Simulation summary

Formula & Symmetry & Case & Method & Remark & Result \\
\hline
MoVTe4 & P-3m1 & In substituting for V, 1 in 6 & DFT-HSE06 & doubtful: the moment doesn't fit the electron count, so bands are partly filled on this k-mesh & calculated energy gap between occupied and unoccupied states 0.000 eV; total magnetic moment per cell 8.5 Bohr magnetons; max. atomic spin moment m$_s$ 2.246 Bohr magnetons \\
GaAl6BN8 & F-43m & neutral Li interstitial, 32-atom cell & DFT-HSE06 & - & calculated energy gap between occupied and unoccupied states 0.000 eV \\
Pd$_5$Se$_2$Sn & - & neutral Se-site vacancy in a sheet, 32-atom cell & DFT-r2SCAN & - & calculated energy gap between occupied and unoccupied states 0.000 eV \\
ordered W$_{0.5}$Mo$_{0.5}$S$_{1.5}$Se$_{0.5}$ & Imm2 & Fe-for-Mo substitution (site 1 of 2), 1 in 4 & r²SCAN+D3(BJ) & - & calculated energy gap between occupied and unoccupied states 0.000 eV \\
SSe$_7$Sn$_3$Zr & P1 & Te-for-Se substitution (site 1 of 7), 1 in 14 & r²SCAN+D3(BJ) & - & calculated energy gap between occupied and unoccupied states 0.000 eV \\
AuCaP & P6$_3$/mmc & Sn-for-P substitution, 1 in 8 & r²SCAN0 & - & calculated energy gap between occupied and unoccupied states 0.000 eV \\
C$_3$N$_6$Y$_2$ & C2/m & As-for-C substitution (site 2 of 2), 1 in 9 & mBEEF & - & calculated energy gap between occupied and unoccupied states 0.819 eV \\
ordered InP$_{0.5}$As$_{0.5}$ & P3m1 & Sb-for-P substitution (site 3 of 4), 1 in 12 & AM05 & - & calculated energy gap between occupied and unoccupied states 0.076 eV \\
Sc$_2$SrTe$_4$ & P2$_1$/m & Bi-for-Te substitution (next to 3 Sc), 1 in 16 & SOGGA & - & calculated energy gap between occupied and unoccupied states 0.000 eV \\
ordered Cd$_{0.75}$Hg$_{0.25}$Se$_{0.5}$Te$_{0.5}$ & Pm & Cl-for-Se substitution (next to 3 Cd and 1 Hg), 1 in 8 & DFT-r2SCAN & - & calculated energy gap between occupied and unoccupied states 0.000 eV \\
Pb2CdSnSe4 & R-3m & neutral Pb vacancy, 32-atom cell & DFT-HSE06 & - & calculated energy gap between occupied and unoccupied states 0.337 eV \\
Al$_2$As$_4$Ga$_5$Sb$_3$ & P1 & - & MS-B86bl & - & calculated energy gap between occupied and unoccupied states 0.000 eV \\
BaH2Cu3V2O10 & C2/m & - & DFT-HSE06 & not the ground state & calculated energy gap between occupied and unoccupied states 3.074 eV; max. atomic spin moment m$_s$ 0.775 Bohr magnetons \\
ordered Hg$_{0.5}$Zn$_{0.5}$Se & I$\bar{4}$2d & Ag-for-Zn substitution, 1 in 8 & BEEF-vdW & - & calculated energy gap between occupied and unoccupied states 0.000 eV \\
Ag$_3$CsSe$_2$ & C2/m & - & DFT-PBEsol & - & calculated energy gap between occupied and unoccupied states 0.096 eV \\
chalcopyrite AgInSe$_2$ & I$\bar{4}$2d & - & vdW-DF-cx & doubtful: the k-points may have missed a band edge, or a crossing of bands & calculated energy gap between occupied and unoccupied states 0.094 eV \\
Ruddlesden-Popper Ba$_2$O$_4$Zr & - & C-for-O substitution (next to 2 Zr), 1 in 20 & vdW-DF-cx & - & calculated energy gap between occupied and unoccupied states 0.500 eV \\
AlGa$_2$NP$_2$ & P3m1 & - & N12-SX & - & calculated energy gap between occupied and unoccupied states 0.023 eV \\
Ga$_7$P$_6$Sb & R3m & - & DFT-PBEsol & - & calculated energy gap between occupied and unoccupied states 0.000 eV \\
BaSn$_2$Te$_3$ & Pmc2$_1$ & neutral Ba-site vacancy, 24-atom cell & DFT-HSE06 & doubtful: the step to a band edge, which was taken from another method's bands, may not hold here & calculated energy gap between occupied and unoccupied states 0.000 eV \\
Si4Ge3Sn & Amm2 & neutral Si vacancy (next to 2 Ge, 1 Si and 1 Sn), 32-atom cell & optB86b-vdW & - & calculated energy gap between occupied and unoccupied states 0.000 eV \\
S$_2$Se$_4$Zr$_3$ & P3m1 & P-for-S substitution (site 2 of 2), 25% P & HSE06+D3(BJ) & - & calculated energy gap between occupied and unoccupied states 0.000 eV \\
ordered InSe$_{0.75}$S$_{0.25}$ & Pmm2 & Ge-for-In substitution (site 4 of 4), 1 in 16 & HSE06+D3(BJ) & - & calculated energy gap between occupied and unoccupied states 0.000 eV \\
LiMnO$_5$P & P$\bar{1}$ & neutral Mn-site vacancy (site 2 of 2), 32-atom cell & PBEsol+SOC & doubtful: the moment doesn't fit the electron count, so bands are partly filled on this k-mesh & calculated energy gap between occupied and unoccupied states 0.000 eV \\